1. YCuZnAs2 (space group #156): DFT-HSE06 theoretical band gap 0.47 eV
2. Ta7C (space group #12): DFT-r2SCAN volume 16.6 Å³/atom
3. Ba2Ni2O5 (space group #155): DFT-HSE06 largest atomic magnetic moment 1.91 μ_B, μ0M 0.00 T, energy of the lowest non-ferromagnetic order relative to the ferromagnetic state -76 meV per magnetic atom
4. Mg8Fe2O11 (space group #21): DFT-r2SCAN net magnetic moment μ 0.00 Bohr magnetons per atom
5. Fe2CuBe2Al (space group #123), ISPIN = 1: DFT-r2SCAN calculated density 6.11 g/cm3, cohesive energy Ec 4.04 eV atom⁻¹, density of states at the Fermi level 1.057 per eV per atom
6. YbNi3 (space group #166): DFT-r2SCAN volume 13.8 Å³/atom
7. Pd2O3 (space group #65): DFT-r2SCAN formation energy per atom -0.51 eV atom⁻¹
8. ZnFeIn2Ga2O7N (space group #156): r2SCAN+U formation energy per atom -1.71 eV atom⁻¹
9. Ce3EuErN5 (space group #11): DFT-r2SCAN formation energy per atom -1.69 eV atom⁻¹
10. Ag4O(SeO4) (space group #82): DFT-HSE06 volume 17.0 Å³/atom
11. Pt3RhO5 (space group #1): DFT-r2SCAN calculated density 11.45 g/cm3, energy relative to competing phases 69 meV/atom, cohesive energy Ec 4.66 eV atom⁻¹, density of states at the Fermi level 0.44 per eV per atom
12. Cu2FeAlTe4 (space group #115): r2SCAN+rVV10 largest atomic magnetic moment 3.40 μ_B, μ0M 0.00 T, energy of the lowest non-ferromagnetic order relative to the ferromagnetic state -324 meV per magnetic atom